compound & symmetry & case & functional & remark & volume [Å3/atom] \\
\hline
MgCd$_2$Te$_3$ & C222, no. 21 & C222 order with 27% unlike pairs & DFT-PBEsol & - & 30.0 \\
Pb$_4$HgSe$_5$ & I4/mmm, no. 139 & - & DFT-PBEsol & - & 27.4 \\
SnGeSSe$_3$ & P3m1, no. 156 & - & rev-vdW-DF2 & - & 23.7 \\
Sc$_3$P$_2$Bi & P6$_3$/mmc, no. 194 & -1.5% uniaxial strain along [0001] & DFT (r2SCAN) & - & 21.1 \\
CaLa$_2$RhO$_6$ & R-3, no. 148 & - & MACE-MPA-0 (machine-learned potential) & - & 14.0 \\
ZrFe2Ge & Fm-3m & - & M06-SX & - & 13.3 \\
CsBr$_3$ (cesium tribromide) & R-3m, no. 166 & - & WC & doubtful: it relaxed to a cell whose proportions differ from the given one's by over 8% & 52.9 \\
CAsF5N2OSe2 & No. 14 & - & SevenNet-0+D3(BJ) (machine-learned potential) & - & 14.6 \\
Sn$_4$B$_2$TeSe & P-6m2, no. 187 & - & MS1 & - & 20.5 \\
MgTiAg$_4$ & Cmmm, no. 65 & +1.5% uniaxial strain along [100] & MACE-MPA-0 (machine-learned potential) & - & 18.0 \\
Cr$_5$Al$_2$CN$_2$ & R-3m, no. 166 & no spin & DFT-PBEsol & - & 10.3 \\
Y$_6$RuO$_{12}$ & R-3, no. 148 & - & DFT-PBEsol & - & 13.2 \\
Ga$_2$STe$_2$ & Imm2, no. 44 & +0.75% biaxial strain in the (100) plane & hybrid DFT (HSE06) & - & 29.8 \\
ordered Sn$_{0.5}$Ge$_{0.125}$Si$_{0.375}$ & P3m1, no. 156 & at 2 GPa & DFT (r2SCAN) & - & 26.5 \\
Ti2ZnN & R-3m & - & DFT-PBEsol & - & 12.7 \\
CsAg$_3$F$_6$ & Cmmm, no. 65 & - & SevenNet-l3i5 (machine-learned potential) & - & 18.8 \\